{"compound": "pyrite-type palladium disulfide", "method": "DFT-r2SCAN", "magnetic moment [Bohr magnetons per atom]": 0.00}
{"compound": "orthorhombic BaHgIn", "space_group": "Imm2", "method": "DFT-r2SCAN", "magnetic moment [Bohr magnetons per atom]": 0.00}
{"compound": "SrNiPt2Al2", "space_group": "Cmmm", "method": "DFT-PBE", "magnetic moment [Bohr magnetons per atom]": 0.00}
{"compound": "monoclinic (S₂Cl₂)(I₂)", "space_group": "C2/c", "method": "rev-vdW-DF2", "magnetic moment [Bohr magnetons per atom]": 0.00}
{"compound": "wurtzstannite Cu₂HgGeS₄", "method": "DFT-r2SCAN", "magnetic moment [Bohr magnetons per atom]": 0.00}
{"compound": "Na4In2F", "space_group": "Cmmm", "method": "DFT-r2SCAN", "magnetic moment [Bohr magnetons per atom]": 0.00}
{"compound": "orthorhombic NaBaRh₄As₄", "space_group": "Cmmm", "method": "r2SCAN+rVV10", "magnetic moment [Bohr magnetons per atom]": 0.00}
{"compound": "orthorhombic SnGeS₂", "space_group": "Pmn2₁", "method": "optB86b-vdW", "magnetic moment [Bohr magnetons per atom]": 0.00}
{"compound": "orthorhombic radium sulfide", "space_group": "Cmcm", "method": "rev-vdW-DF2", "magnetic moment [Bohr magnetons per atom]": 0.00}
{"compound": "orthorhombic Sr₃SnS₄", "space_group": "Cmc2₁", "method": "DFT-r2SCAN", "magnetic moment [Bohr magnetons per atom]": 0.00}
{"compound": "CsSb(CO3)F2", "space_group": "P1", "method": "DFT-r2SCAN", "magnetic moment [Bohr magnetons per atom]": 0.00}
{"compound": "trigonal cesium hexafluorostannate", "space_group": "P3̄m1", "method": "DFT-HSE06", "magnetic moment [Bohr magnetons per atom]": 0.00}
{"compound": "tetragonal Pd₅PbSi", "space_group": "P4/mmm", "method": "DFT-r2SCAN", "magnetic moment [Bohr magnetons per atom]": 0.00}
{"compound": "cubic Li₂TbAl", "space_group": "Fm3̄m", "method": "DFT-PBEsol", "remark": "4f moments left out", "magnetic moment [Bohr magnetons per atom]": 0.00}
{"compound": "cubic BaPtSn₃", "space_group": "Pm3̄m", "method": "DFT-r2SCAN", "magnetic moment [Bohr magnetons per atom]": 0.00}
{"compound": "TlTaS3", "space_group": "Pnma", "method": "r2SCAN+rVV10", "magnetic moment [Bohr magnetons per atom]": 0.00}
{"compound": "La2H5", "space_group": "P4/nmm", "method": "r2SCAN+rVV10", "magnetic moment [Bohr magnetons per atom]": 0.00}
{"compound": "rhombohedral AgCdF₃", "space_group": "R3c", "method": "DFT-r2SCAN", "magnetic moment [Bohr magnetons per atom]": 0.00}
{"compound": "gamma-magnesium hydride", "method": "DFT-r2SCAN", "magnetic moment [Bohr magnetons per atom]": 0.00}
{"compound": "Ni7P4", "space_group": "P-43m", "method": "DFT-PBEsol", "magnetic moment [Bohr magnetons per atom]": 0.00}
{"compound": "Li3NbS4", "space_group": "Pm-3m", "method": "r2SCAN+rVV10", "magnetic moment [Bohr magnetons per atom]": 0.00}
{"compound": "Sm3InC", "space_group": "Pm-3m", "method": "DFT-PBEsol", "remark": "4f moments left out", "magnetic moment [Bohr magnetons per atom]": 0.00}
{"compound": "orthorhombic VReSi₄", "space_group": "F222", "method": "DFT-r2SCAN", "magnetic moment [Bohr magnetons per atom]": 0.00}
{"compound": "orthorhombic K₂TlCl₃", "space_group": "Cmmm", "method": "DFT-r2SCAN", "magnetic moment [Bohr magnetons per atom]": 0.00}
{"compound": "cubic Ca₂RhCuH₆", "space_group": "Fm3̄m", "method": "DFT-r2SCAN", "magnetic moment [Bohr magnetons per atom]": 0.00}
{"compound": "hexagonal Zr₇B₁₀N₂", "space_group": "P6̄m2", "method": "DFT-r2SCAN", "magnetic moment [Bohr magnetons per atom]": 0.00}
{"compound": "LaAg(IO3)4", "space_group": "Cc", "method": "r2SCAN+rVV10", "magnetic moment [Bohr magnetons per atom]": 0.00}
{"compound": "Bi2GaReO8", "space_group": "Pm", "method": "DFT-r2SCAN", "magnetic moment [Bohr magnetons per atom]": 0.00}
{"compound": "LiIrAuIn4", "space_group": "P4/mmm", "method": "DFT-PBE", "magnetic moment [Bohr magnetons per atom]": 0.00}
{"compound": "triclinic Ni₇CuP₁₆", "space_group": "P1̄", "method": "DFT-r2SCAN", "magnetic moment [Bohr magnetons per atom]": 0.00}
{"compound": "monoclinic HZO", "space_group": "Pc", "method": "DFT-r2SCAN", "magnetic moment [Bohr magnetons per atom]": 0.00}
{"compound": "hexagonal SrP", "space_group": "P6̄2m", "method": "DFT-r2SCAN", "magnetic moment [Bohr magnetons per atom]": 0.00}